DFT results

[PET-OMat-S (machine-learned potential)] Al3In4Sb7 in R3m, No. 160, ordering with R3m symmetry, 29% of pairs unlike (remark: without LO-TO splitting): top zone-centre optical mode = 302 cm⁻¹
[r²SCAN+rVV10] C3H6CrN2O6 in P21/m, No. 11, at a pressure of 1 GPa (remark: without LO-TO splitting): top zone-centre optical mode = 3639 cm⁻¹
[PET-OMat-S+D3(BJ) (machine-learned potential)] C6H11F6N2P in P21/c, No. 14 (remark: without LO-TO splitting): top zone-centre optical mode = 3236 cm⁻¹
[PBEsol] YbLiTe2 in R-3m, No. 166 (remark: without LO-TO splitting): top zone-centre optical mode = 217 cm⁻¹
[PBEsol] Cu2Mg2Ca3P4 in P-3m1, No. 164 (remark: without LO-TO splitting): top zone-centre optical mode = 363 cm⁻¹
[PET-OMat-S (machine-learned potential)] Pb2FeMoO6 in P4/mmm (remark: without LO-TO splitting): top zone-centre optical mode = 750 cm⁻¹
[PET-MAD-S 1.6 (machine-learned potential)] IrSbSe in P21/c, No. 14 (remark: without LO-TO splitting): top zone-centre optical mode = 238 cm⁻¹
[EAM (force field)] TiCu3Al in Cmcm (remark: without LO-TO splitting): top zone-centre optical mode = 287 cm⁻¹